r²SCAN run on low-density amorphous structure of InGaZnO4 at 5.53 grams per cubic centimetre, O vacancy holding two H (charge +1; as two H on metals; the missing O was bonded to 2 In, 1 Ga and 1 Zn; nearest metals Ga at 1.7 Å, Zn at 2.0 Å, In at 2.6 Å, In at 2.9 Å and Ga at 3.1 Å) (remark: not checked against measurements; a learned potential made the glass; the structure isn't a minimum in HSE06; this form is never the stable one in HSE06) finished: standard deviation of the whole ESR pattern from In, Ga and H hyperfine splittings = 17.3 mT, standard deviation of the whole ESR pattern from In, Ga and H hyperfine splittings (without the nucleus that adds most) = 6.3 mT, participation ratio of the spin (as a share of a cell of about 170 atoms) = 0.022